DFT results

With r2SCAN, from the Fermi surface, we obtain for L12 Ni3Pt [Pm-3m] a mean plasma frequency of 6.82 eV.

Calculations on the nickel vanadium sulfide Ni₃VS₄ [C2/m, No. 12] with r2SCAN, from the Fermi surface yield a mean plasma frequency of 0.95 eV.

With r2SCAN, from the Fermi surface, we obtain for the yttrium nickel silicide YNiSi [Pnma, No. 62] a mean plasma frequency of 3.42 eV.

With r2SCAN, from the Fermi surface, we obtain for the yttrium rhodium platinum silicide Y₂Rh₃PtSi₄ [Ibam, No. 72] a mean plasma frequency of 3.45 eV.

Calculations on the cesium palladium lead telluride Cs₃PdPb₅Te [P2₁/m, No. 11] with r2SCAN+rVV10, from the Fermi surface yield a mean plasma frequency of 1.80 eV.

Calculations on Dy₂SiTe [R3̄m, No. 166] with r2SCAN, from the Fermi surface yield a mean plasma frequency of 1.96 eV.